First-principles data

Crystal & System & Method & Remark & Result \\
\hline
a free-standing (111) film of 5 cation layers cut from polar orthorhombic (Pca21) HfO2 & polar axis c, 1×2 cell, with 1 × (OH⁻ added on the positive face and H⁺ added on the negative face) per 90 Å² cell & r²SCAN+rVV10 & not checked against measurements; includes the effect of the field from its faces' net charge & slab energy in excess of the bulk crystal and free H$_{2}$O at 0 K, divided by the total area of both surfaces 1.488 J/m²; E$_{form}$ from bulk monoclinic P21/c and free molecular H$_{2}$O at 0 K 462.0 meV per cation; E$_{ads}$ per charge pair put on the faces of the bare film by taking up H$_{2}$O (negative if favourable) -3.082 eV \\
freestanding (111)-oriented ZrO$_{2}$ thin film 5 cation layers thick, cut from the ferroelectric orthorhombic Pca2_1 phase & bulk P along [001], NH-substituted surfaces (2 O replaced per 46 Å² on each) & r²SCAN on r²SCAN+rVV10 geometries & not checked against measurements; includes the effect of the field from its faces' net charge & surface excess energy per unit area, averaged over the top and bottom surfaces and referenced to the crystal and free NH$_{3}$ and H$_{2}$O at 0 K 2.064 J/m²; E$_{rel}$ w.r.t. bulk monoclinic P21/c, NH$_{3}$(g) and H$_{2}$O(g) at 0 K 639.4 meV per cation; substitution energy relative to the clean slab, per O replaced by NH, with NH$_{3}$ as reactant and H$_{2}$O as by-product (negative if exothermic) 1.021 eV \\
substrate-free Hf$_{0.5}$Zr$_{0.5}$O$_{2}$ film 2 cation layers thick, cut parallel to the (001) plane of the antipolar Pbca crystal & hkl relative to a 10.0 Å × 5.2 Å × 5.1 Å cell, alternating Hf and Zr cation planes, unpassivated & one-shot HSE06 on r²SCAN+rVV10 orbitals and geometries & not checked against measurements; the film left that phase as it relaxed, and what it became depends on the search & surface excess energy per unit area relative to the parent crystal, averaged over both sides 1.304 J/m²; ΔE$_{tot}$ w.r.t. the bulk P21/c phase 1123.3 meV per cation \\